DFT results

| Compound | Symmetry | System | Method | Remark | Result |
|---|---|---|---|---|---|
| Bi8PdRh2Zn | I4/mmm, tetragonal | - | HSE | - | density of states within about 0.4 eV of the Fermi energy 0.290 states/eV per atom |
| Ru3Si3WZr2 | Amm2, orthorhombic | - | MACE-MPA-0 (machine-learned potential) | - | minimum optical phonon frequency ω_min at the Γ point (imaginary modes negative) 89.23 cm⁻¹ |
| Ge2Nb | I4/mmm, tetragonal | under biaxial strain of -0.75% in the (001) plane | r2SCAN+D3(BJ)-ATM+SOC | - | density of states within about 0.2 eV of the Fermi energy 0.283 states/eV per atom; avg. Fermi velocity vF 7.428 10⁵ m/s; energy difference ΔE with respect to the unstrained lattice 2.058 meV atom⁻¹; mean in-plane stress σ∥ (positive = tensile) -2.697 GPa |
| Mo2PtS6 | P-3m1, trigonal | - | r2SCAN+rVV10 | - | formation energy from the elements -0.63 eV atom⁻¹ |
| trirutile O6Ta2V | - | under biaxial strain of -1% in the (100) plane | HSE | not the ground state | maximum local spin moment 2.524 Bohr magnetons |
| YMnGe2 | Cmcm | - | MACE-MPA-0 (machine-learned potential) | not the ground state | V/N 19.4 A^3/atom |
| ordered Mg0.25Hg0.75S | R3m, rhombohedral | - | HSE | - | calculated energy band gap 0.94 eV |
| Bi2O3 | P-421c | - | vdW-DF-cx | - | electron effective mass m* 0.41 mₑ |